{"formula": "AlSb/Hg0.5Zn0.5Te on AlSb(110)", "xc": "HSE06+SOC", "valence band offset (first layer relative to the second layer) [eV]": -0.0803, "computed band gap of the first layer [eV]": 1.54, "computed band gap of the second layer [eV]": 0.714}
{"formula": "P-6m2 NbN(10-10)/P-62m TaN(11-20)", "xc": "r2SCAN+rVV10", "shortest interatomic distance across the interface [angstrom]": 2.11}